According to DFT (PBEsol), TiCuIn [P6₃/mmc] has a bulk modulus B of 121 GPa.